[LAK on r2SCAN geometries] InGaZnO4 in a low-density amorphous state at 5.24 g/cm³, O atom (bonded to 1 In, 1 Ga and 1 Zn; 2.73 Å from the defect) at interstitial H (charge -1; as a hydroxyl; nearest metals Ga at 2.5 Å, In at 2.6 Å, Zn at 2.8 Å, In at 3.0 Å and In at 3.1 Å) (remark: such values missed their lab check; a learned potential made the glass; metals trap two of the electrons, and in HSE06 such forms are almost never as stable as charge +1): NQCC C_Q for ¹⁷O = 5.59 MHz
[rev-vdW-DF2//r2SCAN+rVV10] fluorinated α-Al2O3(0001), with 10.2 F per nm², reaction Al* + 3 F* + 2 CH3OH(g) → Al vacancy + AlF(OCH3)2(g) + 2 HF(g) at a top Al atom (originally bonded to 3 F and 3 O), in a rebuilt form of the surface, 1.37 nm² cell (remark: r2SCAN+rVV10 missed its lab check on which materials etch; the starting site has a lower form; the surface has many rebuilt forms, and lower ones may exist): overall reaction energy per atom removed = 4.99 eV
[HISS] monoclinic HfO2 (space group P21/c, No. 14), oxygen-site carbon, on O bonded to 3 Hf at 2.08 Å on average, magnetization 1 μB per cell at charge +1 and 0 μB per cell at charge 0, not the lowest-energy form at charge 0 (remark: it has rearranged away from the named sites; one charge is never the lowest (negative U)): configuration-coordinate difference ΔQ between the q = +1 and q = 0 equilibrium geometries = 5.13 amu^½ Å, maximum displacement of any atom between the q = +1 and q = 0 geometries = 0.50 Å
[transition-state theory on optB88-vdW//r2SCAN+rVV10] clean Mo(110), reaction [C4H10N]* + MoCl5 → Cl* + [C4H10N]MoCl4 at a full inhibitor layer of butylamine (bound by BuNH2 → C4H10N* + ½ H2; 5.9 per nm²), cell footprint 1.54 nm², gas pressure set to 10 Pa (remark: not checked against measurements; each molecule is taken to wait as the bound ion; from a constrained structure, not a true saddle; the top may be a constrained point on the way into the layer; with estimated vibrations): decadic logarithm of the reverse reaction rate constant, k in s⁻¹, at 400 °C = -1.1, lg of the reactive collision probability at the surface at 400 °C = -14.4
[r2SCAN+rVV10//rev-vdW-DF2] the reaction CF3C(O)O* → CF2C(O)O* + F* on Ru(0001) (remark: not checked against measurements): ΔE_r (each adsorbed species calculated separately) = -0.54 eV
[HSE06] Si, substitutional gold dopant paired with a substitutional nitrogen dopant, defect charge 0, total spin 1, approximate point group C3v (remark: the ground state is unsure): sum of Au atomic spin populations = 0.39 electrons, sum of N atomic spin populations = 0.01 electrons, sum of Si atomic spin populations = 1.60 electrons
[ωB97M-V//ωB97X-D3(BJ)] gas-phase formation of Al(CH3)Cl2 and SiCl3CH3 from Al(CH3)2Cl and SiCl4 via ligand exchange: κ_Eckart (highest TS, 100 °C) = 1, κ_Eckart (highest TS, 200 °C) = 1, κ_Eckart (highest TS, 300 °C) = 1, κ_Eckart (highest TS, 400 °C) = 1
[HSE06-D3(BJ)//r2SCAN+rVV10] amorphous Si3N4 film surface with NH2 and NH site densities of 4.3 and 4.3 nm⁻², respectively, reaction [C5HF6O2]* + MoCl5 → Cl* + [C5HF6O2]MoCl4 at a full inhibitor layer of hexafluoroacetylacetone (enol) (bound by Hhfac + NH2* → C5HO2F6* + NH3; 1.7 per nm²), 1.16 nm² of surface per supercell (remark: not checked against measurements; a higher saddle may lie on the way; its edge-sharing tetrahedra may be unusually reactive; its electronic state is in doubt; one patch of a glass that a learned potential made; the slab has a lower form): activation energy from the adsorbed state = 2.45 eV
[HSE06 ΔSCF on r2SCAN+rVV10 geometries] amorphous SiO2 with 4.1 OH per nm², C atom (in a molecule with no bond to the surface; bonded to 2 H and 2 C; one of 2 alike) of intact adsorbed tricarbonyl(1,3-cyclohexadiene)ruthenium, coverage 0.69 per nm² (remark: its lab check passed, but had no case like this; one small patch, and a learned potential made the glass; the surface is metastable, as it has a lower form): C 1s binding energy (referenced to the vacuum level of the adsorbate-free surface, calibrated to one measured line) = 290.10 eV
[r²SCAN] cobalt silicide (CoSi2) (space group Fm-3m, No. 225), freestanding (110) thin film (t = 1.88 nm), 10 ML thick (remark: not checked against measurements): E − E_bulk per atom at 0 K = 0.160 eV/atom, excess energy normalized by the nominal surface area at 0 K = 1.93 J/m2
[r2SCAN on HSE06 geometries] 4H-SiC (space group P63mc), interstitial W, 4H polytype, charge +3, spin 1/2, about Cs symmetry: sum of C atomic spin populations = 0.45 electrons, sum of Si atomic spin populations = 0.15 electrons, sum of W atomic spin populations = 0.39 electrons
[RPBE-D3//r2SCAN+rVV10] H2O adsorbed on GaAs(100)-(2×2), ending in As-S pairs, coverage 0.78 per nm², intact (remark: not checked against measurements): E_ads (negative for stable adsorption) = -0.36 eV
[HSE06 on r2SCAN geometries] amorphous Ga-Zn oxide (Ga:Zn = 5:1), Ga atom (bonded to 4 O; 3.55 Å from the defect) at an O vacancy holding one H (charge +1; as H on metal; the missing O was bonded to 3 Ga; nearest metals Ga at 2.0 Å, Ga at 2.4 Å, Ga at 2.5 Å, Ga at 3.1 Å and Zn at 3.5 Å) (remark: such values missed their lab check; a learned potential made the glass): quadrupole interaction constant C_Q of the ⁷¹Ga nucleus = 6.6 MHz
[RPBE ΔSCF on r2SCAN+rVV10 geometries] clean Rh(111), surface Rh atom (bonded to 9 Rh, and to W of the adsorbate; level with the adsorbate-free surface's top heavy atom) beside reacted WCl6 (split into Cl5W (on Rh) and Cl (on Rh)), at a coverage of 1.01/nm² (remark: its lab check passed, but had no case like this; other products may be lower): E_B(Rh 3d5/2) (E_F = 0, calibrated to one experimental line) = 307.22 eV, Rh 3d5/2 CLS relative to the substrate component = 0.00 eV
[RPBE on rescaled r2SCAN geometries] IrSi (space group Pnma), free-standing 0.55 nm thick (100) film, 6 atomic layers, both faces Si-terminated and cut 1.00 Å above the next Ir layer, 300 K, current along [010] (remark: not checked against measurements): ballistic conductance per unit width = 3.33 G₀/nm, ballistic electrical conductance divided by cross-section area = 0.461 ×10¹⁵ S/m², ratio of ballistic conductance per cross-sectional area to that of the bulk = 0.683, conductivity relative to bulk at the same constant relaxation time = 0.406